Calculated properties

Q: What does r2SCAN+rVV10 give for the reaction Si-H* + ZrI4 → Si-ZrI3* + HI (ligand exchange on a hydrogen-ended surface) on Si(100)-(2×1), with one H on each dimer atom (1.18 nm² cell)?
A: The saddle-point distance R(H···I) of the bond formed in the reaction is 1.84 Å, the saddle-point distance R(Zr···Si) of the bond formed in the reaction is 2.80 Å, the TS bond length of the scissile Si-H bond is 1.91 Å and the TS bond length of the scissile Zr-I bond is 3.94 Å.